Formula	Method	Remark	Reaction energy (each species adsorbed separately) [eV]
CH3C(C)CH3* -> CH3C(C)CH2* + H* on γ-TiAl(110) with Al termination	optB88-vdW//rev-vdW-DF2	not checked against measurements	-0.13
reaction Ti(N(CH3)2)(NH)* → Ti(HN(CH3)2)N* on N/Ti-terminated TiN(100)	RPBE//rev-vdW-DF2	this method puts whole depositions too far uphill	0.73